Computed values

## Ag4Cr (P-1, No. 2)
PET-OMat-S (machine-learned potential) results
heat of formation: 0.2 eV per atom

## Y3AgAs2Te2 (P-4m2, No. 115)
PET-MAD-S 1.6 (machine-learned potential) results
heat of formation: -1.1 eV per atom

## AlAuHf2 (I4/mmm, No. 139)
HSE06 results
heat of formation: -0.4 eV per atom

## AuSmGe (Cmc2_1, No. 36)
PET-OMat-S (machine-learned potential) results
heat of formation: -0.9 eV per atom

## Cd2PtPd2Se8 (C2/m, No. 12)
PBEsol results
heat of formation: -0.3 eV per atom

## SnAu2Sb (P-6m2, No. 187)
HSE06 results
remark: doubtful: it includes the strain energy of another functional's geometry
heat of formation: -0.1 eV per atom

## GaPt6Pd2 (Imm2, No. 44)
r2SCAN+SOC results
remark: doubtful: it includes the strain energy of another functional's geometry
heat of formation: -0.2 eV per atom

## NbV3Co4Si4 (Pm)
PBEsol results
heat of formation: -0.7 eV per atom

## ZnAuBa (Cmcm, No. 63)
PET-OMAD-S (machine-learned potential) results
heat of formation: -0.5 eV per atom

## Al2SrBa2As4 (C2/m, No. 12)
PET-MAD-S 1.6 (machine-learned potential) results
heat of formation: -1.2 eV per atom

## Pd3Ge (P6_3/mmc, No. 194)
MS-PBEl results
remark: doubtful: it includes the strain energy of another functional's geometry
heat of formation: -0.4 eV per atom

## Ga4NP2As (P3m1, No. 156)
SG4 results
heat of formation: -0.2 eV per atom

## CuPdNi2Mn2 (I4/mmm, No. 139), I4/mmm configuration, 56% heteroatomic pairs
r2SCAN results
heat of formation: -0.2 eV per atom

## InMgF5 (Immm, No. 71)
HSE06 results
heat of formation: -3.0 eV per atom

## CrAgBaTe3 (P2_1/m, No. 11), ferromagnetic configuration
r2SCAN results
heat of formation: -0.9 eV per atom

## GaAlS3 (R3m, No. 160)
N12 results
remark: doubtful: it includes the strain energy of another functional's geometry
heat of formation: -0.7 eV per atom

## AgHgPS4 (I-4)
BEEF-vdW results
heat of formation: -0.2 eV per atom

## Bi2HfSb (Cmc2_1, No. 36)
MACE-MPA-0 (machine-learned potential) results
heat of formation: -0.2 eV per atom

## Sr2CdPBi (P4/mmm, No. 123)
HSE06 results
remark: doubtful: it includes the strain energy of another functional's geometry
heat of formation: -0.7 eV per atom

## In2PdNiZr2Mg2 (P-4m2, No. 115)
r2SCAN results
heat of formation: -0.3 eV per atom

## PbNa2SiSe4 (I-42m, No. 121)
vdW-DF-C09 results
remark: doubtful: it includes the strain energy of another functional's geometry
heat of formation: -0.7 eV per atom

## Sc5Sb4Se (I4/m, No. 87)
HSE06 results
heat of formation: -1.3 eV per atom

## La4SiSbSe2 (Imma)
mBEEF results
remark: doubtful: it includes the strain energy of another functional's geometry
heat of formation: -1.6 eV per atom

## Ta4Pd3Au (Pm)
PBEsol results
heat of formation: -0.2 eV per atom